With DFT (PBEsol), we obtain for the neutral point defect Vac_Al in cubic Al4TaHf [F-43m] (24-atom supercell, referenced to the pure elements) a formation energy of 0.48 eV.